[HSE] CaPdPtGe2 [I-4m2], Ni substituting for Pd, 1 in 5: near-Fermi-level density of states (DOS, window half-width ≈ 0.4 eV) = 0.391 states/eV per atom
[GGA-PBEsol] tetragonal Ag₅Au₃ [#119], (100)-oriented surface, slab thickness = 6.1 Å: work function Φ = 4.6 eV
[r²SCAN] CrIr2Rh [Ama2], Pd substituting for Rh, 1 in 8: cell parameter a = 4.316 angstrom, length of lattice vector b = 9.393 angstrom, c-axis length = 5.413 angstrom, avg. dopant–NN distance (12 neighbors) = 2.707 angstrom, change in cell volume per atom = 0.418 %
[r²SCAN] Co3Pt3Ni2 [Immm], (010) surface, 9.3 Å film (remark: doubtful: it includes the strain energy of another functional's geometry): E_surf = 2.1 J/m²